DFT results

BaSc2Se4 [Cmcm] was studied in HSE06, where its calculated VBM–CBM gap equals 1.3 eV.
Within HSE06, AsK₂Rb [Fm3̄m] is found to have a calculated VBM–CBM gap of 1.5 eV.